Simulation summary

Crystal, Symmetry, Case, Theory, Remark, Result
InNi8Sc3, R3m, "neutral antisite nickel on the scandium sublattice (next to 12 Ni and 4 Sc), 36-atom host supercell", hybrid DFT (HSE06), "doubtful: the average over energy may be far from the value at the Fermi level itself, and can even change the other way", electronic DOS in a window of about ±0.4 eV centered on the Fermi energy 0.512 states/eV per atom
CuNbRu2Ta2, P4mm, "(110) facet, 4.3 Å thick", r²SCAN+SOC, doubtful: it includes the strain energy of another functional's geometry, surface energy 2.27 J/m2
MgSc4C2S, P-6m2, -, DFT (PBEsol), -, electronic DOS in a window of about ±0.4 eV centered on the Fermi energy 0.508 states/eV per atom
Co3Ru2, C2/m, -, PBEsol+DMFT, -, highest long-lived on-site d-electron moment in the paramagnetic (PM) phase 0.613 μB; maximum short-time (τ = 0) d-shell moment 1.615 μB; quasiparticle mass renormalization 1.797
ordered ZrSiTe0.5S0.5, P4mm, -, DFT (PBEsol), -, c44 64.13 GPa; Poisson's ratio (Hill) 0.201; v_L (polycrystal) 5.721 km s⁻¹; transverse wave speed c_T in a polycrystalline solid 3.499 km s⁻¹; θ_D from elastic constants 431.4 K
Hf2TaGe2, P4/mbm, "neutral Ta vacancy, 30-atom cell, from the pure elements", BLYP, doubtful: it includes the strain energy of another functional's geometry, defect formation enthalpy ΔH_f 1.52 eV
ordered Si0.5Sn0.5, Pmna, "(100) facet, slab thickness 8.3 Å, H-passivated", DFT (r2SCAN), -, slab thickness between the outermost non-H nuclei 6.630 angstrom; d_min (non-H atoms only) 2.356 angstrom
AsAuSe2Y4, P2/m, "neutral missing yttrium atom (next to 2 As, 1 Au and 3 Se), relative to the pure elements, supercell of 32 atoms", PET-OMat-S (machine-learned potential), -, defect formation enthalpy ΔH_f 2.62 eV
B7Mg, Imma, "scandium on the magnesium site (12-fold site), on 1 of 4 sublattice sites", DFT (r2SCAN), -, a-axis lattice constant 5.974 angstrom; b-axis length 10.59 angstrom; c-axis lattice parameter 8.087 angstrom; average distance from the impurity site to the 12 nearest atoms 2.378 angstrom; relative change in volume per atom 1.631 %
fluorite-type CoSi2, Fm-3m, "Ir substituting for Si, 1 in 32", DFT (r2SCAN), -, electronic DOS in a window of about ±0.4 eV centered on the Fermi energy 0.340 states/eV per atom
LaY4Al5, P4/mmm, -, rev-vdW-DF2, doubtful: it includes the strain energy of another functional's geometry, E_form -0.45 eV/atom
IrRuSi2Sr, I-4m2, -, OFR2, -, electronic DOS in a window of about ±0.4 eV centered on the Fermi energy 0.405 states/eV per atom